Simulation summary

Formula  Space group  System  Method  Remark  Result
PtAuB2  F222  -  DFT-PBEsol  -  calculated E_gap 0.00 eV
ordered In1.5Al0.5NAs  Cm  (010)-oriented surface, 9.1-Å-thick slab  r2SCAN+rVV10  doubtful: it includes the strain energy of another functional's geometry  specific surface energy 0.50 J/m^2
Ta3Nb3AsP5  P1  Hf substituting for Ta (Hf(Ta)) (next to 4 As and 2 P), on 1 of 12 sublattice sites  DFT-r2SCAN  -  substitution energy -0.43 eV
Ti3MoIr  Cmcm  (001)-oriented surface, 6.6-Å-thick slab  DFT-HSE06  doubtful: it includes the strain energy of another functional's geometry  specific surface energy 2.49 J/m^2